DFT results

W4Ti(201) in #12 was studied in r²SCAN, where its surface energy per unit area equals 3.48 J/m^2.
Heusler MnFe2Ge(111) was studied in r²SCAN, where its surface energy per unit area equals 1.71 J/m^2.
Pb6SrBa(01-12) in #156 was studied in r²SCAN, where its surface energy per unit area equals 0.41 J/m^2.
Within r²SCAN, strontium bismuth niobate(110) in #36 is found to have a surface energy per unit area of 0.91 J/m^2.
The (11-21) surface of CdZn4S5 in P3m1 was studied in r²SCAN (remark: may be polar), where its surface energy per unit area equals 0.51 J/m^2.
The (11-1) surface of Y2Ga7 in C2/m was studied in r²SCAN, where its surface energy per unit area equals 0.86 J/m^2.
Within r²SCAN, InCo6Ge(112) in #123 is found to have a surface energy per unit area of 1.53 J/m^2.
Within r2SCAN+rVV10, CuGe2As3(001) in #9 is found to have a surface energy per unit area of 0.84 J/m^2.